Calculated properties

GLLB-SC gives SnGeSeTe (Pmn21) (uniaxial strain ε = -0.75% along [100]) a calculated VBM–CBM gap of 0.6 eV.